Si(001)/NiSi<sub>2</sub>(001) heterointerface with Se atoms occupying Si sites, 1.69 x 10^14 cm^-2 by r2SCAN meta-GGA (remark: a lone dopant may differ; an idealized interface; this method failed its lab check) → energy relative to the main interface site (in place of Si, in the interior of Si) 0.40 eV, energy relative to the main interface site (in place of Si, in the seventh atomic layer of Si) 0.39 eV, energy relative to the main interface site (in place of Si, in the third atomic layer of Si) 0.11 eV, energy relative to the main interface site (in place of Si, in the first atomic layer of Si) 0.24 eV, energy relative to the main interface site (in place of Si, in the interface) 0.11 eV, energy relative to the main interface site (in place of Si, in the second atomic layer of NiSi2) 0.00 eV
P-3m1 TiS2(0001) on R-3m NaYS2(0001) by r²SCAN+rVV10 → work of separation 0.39 J/m², shortest distance across 2.71 Å, interface dipole 2.41 eV
bilayer with HfS<sub>2</sub> on top of WS<sub>2</sub> by r²SCAN+rVV10 with HSE06 band edges → electron barrier from the lower sheet into the upper -1.057 eV
TiZn<sub>3</sub>/6H-SiC(0001) stack by r2SCAN meta-GGA → interface energy 1.41 J/m²
Hg<sub>x</sub>Zn<sub>1−x</sub>S (x = 0.4375)/ZnSe heterojunction on a (001) GaAs substrate by HSE06+SOC → electron barrier from the first layer into the second 0.898 eV, hole barrier from the first layer into the second -0.294 eV, computed first layer's gap 1.714 eV, computed second layer's gap 2.318 eV
Pd(111) in contact with Nb<sub>2</sub>O<sub>5</sub>(100) by r²SCAN+rVV10 (remark: this method failed a lab check: a work of adhesion's change between two substrates) → work of separation 1.06 J/m², work of adhesion (at most twice the metal's surface energy) 1.06 J/m², contact angle 116 degrees
hexagonal WN(10-10) deposited on zircon-type TaBO<sub>4</sub>(110) by r²SCAN+rVV10 → shortest distance across 2.82 Å, interface dipole 0.09 eV
Hf<sub>3</sub>Cr/a-Al<sub>2</sub>O<sub>3</sub> gate stack by r2SCAN meta-GGA (remark: a learned potential made the glass; this method failed a lab check: effective work function on HfO₂) → effective work function 3.549 eV
largely disordered Ba/a-ZrO<sub>2</sub> gate stack, with 2 O/nm² at the interface by r2SCAN meta-GGA (remark: a learned potential made the glass; this method failed its lab check) → effective work function 3.570 eV
Ge in place of Al or Ga at the interface of AlAs on GaAs(001), 1.56×10¹⁴ per cm² by HSE06 hybrid DFT → segregation energy (from the interior of GaAs) -0.03 eV, segregation energy (from the interior of AlAs) 0.00 eV, partition energy (inside AlAs less inside GaAs) -0.03 eV
Sb-for-Si substitution at the graded interface of SiO<sub>2</sub> with (001)-oriented Si, 1.69 x 10^14 cm^-2 by HSE06 hybrid DFT (remark: a nearly equal site gives another shift; includes band bending; an idealized interface; this method failed its lab check) → potential step from the dopant (rise of SiO2's bands against Si's) -0.55 eV
P6/mmm YSi2(10-11) on Cmcm Fe3Al2Si4(001) by r²SCAN+rVV10 → work of separation 3.00 J/m², shortest distance across 2.26 Å, contact potential 0.04 eV
Pm-3m TmAu(110) on Pm-3m CsBr(110) by r²SCAN+rVV10 (remark: this method failed a lab check: work of separation) → work of separation 0.50 J/m²
tetragonal ZrH<sub>2</sub>(101)/monoclinic ZrSe<sub>3</sub>(001) contact by r²SCAN+rVV10 with HSE06 band edges (remark: this method failed a lab check: a barrier's change between two metals on one substrate) → electron barrier 0.11 eV, hole barrier 0.84 eV
tetragonal Nb<sub>5</sub>Ge<sub>3</sub>(110) deposited on orthorhombic SrH<sub>2</sub>(100) by r²SCAN+rVV10 (remark: this method failed a lab check: work of separation) → work of separation 2.05 J/m²
Au(111) in contact with Zr-terminated Zr<sub>2</sub>SnC(0001) by r²SCAN+rVV10 (remark: this method failed its lab check) → work of separation 3.96 J/m², work of adhesion (at most twice the metal's surface energy) 2.45 J/m², contact angle 0 degrees
GaN channel with an a-Si<sub>0.6</sub>Al<sub>0.4</sub>O<sub>1.54</sub>N<sub>0.17</sub> dielectric by r²SCAN with hybrid band edges (remark: a learned potential made the glass; this method failed a lab check: barrier for electrons) → electron barrier 3.928 eV
cubic HfN(100) deposited on rhombohedral RbTbS<sub>2</sub>(10-11) by r²SCAN+rVV10 (remark: this method failed a lab check: work of separation) → work of separation 0.57 J/m²
W(110) in contact with S-terminated Ti<sub>2</sub>SC(0001) by r²SCAN+rVV10 → work of separation 3.13 J/m², work of adhesion (at most twice the metal's surface energy) 3.13 J/m², contact angle 102 degrees, spacing 1.85 Å
orthorhombic TiSi(001)/orthorhombic RbO(011) contact by r²SCAN+rVV10 with HSE06 band edges (remark: this method failed a lab check: a barrier's change between two metals on one substrate) → electron barrier 1.01 eV, hole barrier 2.49 eV
orthorhombic YAlO<sub>3</sub>(100) deposited on cubic Li<sub>2</sub>Se(110) by r²SCAN+rVV10 → work of separation 0.88 J/m², shortest distance across 1.89 Å, interface dipole -0.81 eV
Al in place of Si at the interface of Ti3SiC2(0001) on 4H-SiC(0001), 3.05×10¹⁴ per cm² by HSE06 hybrid DFT (remark: a lone dopant may differ; an idealized interface; the same calculation in r2SCAN failed its lab check on Si and Ge) → shift of the electron barrier (doped less clean) 1.20 eV
TiSi<sub>2</sub>(021) [Cmcm] deposited on α-CaF<sub>2</sub>(111) by r²SCAN+rVV10 (remark: this method failed a lab check: work of separation) → work of separation 0.36 J/m²
H as an interstitial at the interface of MoSi2(110) on Si(001), 1.12×10¹⁴ per cm² by HSE06 hybrid DFT (remark: an idealized interface; the same calculation in r2SCAN failed its lab check) → energy relative to the main interface site (as an interstitial, in the interior of Si) 1.85 eV, energy relative to the main interface site (in place of Si, in the first atomic layer of MoSi2) 0.16 eV, energy relative to the main interface site (as an interstitial, in the interface) 0.00 eV, energy relative to the main interface site (as an interstitial, in the interior of MoSi2) 1.29 eV
Se in place of N at the interface of Pd(001) on GaN(0001), 1.42×10¹⁴ per cm² by HSE06 hybrid DFT (remark: the reference site may not be converged; a lone dopant may differ; an idealized interface; the same calculation in r2SCAN failed its lab check on Si and Ge) → segregation energy (from the interior of GaN) -2.59 eV
ZrSi<sub>2</sub>/Si(100) stack, with segregated Sn by r²SCAN with HSE06 band edges (remark: this method failed its lab check) → electron barrier 0.31 eV, hole barrier 0.81 eV
orthorhombic SrBi<sub>2</sub>Ta<sub>2</sub>O<sub>9</sub>(100) deposited on cubic Co<sub>3</sub>O<sub>4</sub>(100) by r²SCAN+rVV10 → work of separation 1.94 J/m², shortest distance across 1.88 Å, interface dipole 0.64 eV
LaAl0.5Sc0.5O3/KNb0.75Sb0.25O3 on LaAl0.5Sc0.5O3(001) by a dielectric-dependent hybrid+SOC (remark: this method failed a lab check: barrier for electrons) → electron barrier from the first layer into the second -3.351 eV
IrSi on Si(001), with segregated B by r²SCAN with HSE06 band edges (remark: this method failed its lab check) → electron barrier 0.73 eV, hole barrier 0.39 eV
Ti<sub>2</sub>Pd<sub>3</sub>/InGaAs<sub>2</sub>(001) stack by r²SCAN with HSE06 band edges (remark: this method failed its lab check) → electron barrier -0.02 eV, hole barrier 0.54 eV
NiPb/a-HfSiO<sub>4</sub> gate stack by r2SCAN meta-GGA (remark: a learned potential made the glass; this method failed a lab check: effective work function on HfO₂) → effective work function 4.312 eV
CuZr/a-SiO<sub>2</sub> gate stack by r²SCAN with HSE06 band edges (remark: a learned potential made the glass; doubtful) → hole barrier 5.463 eV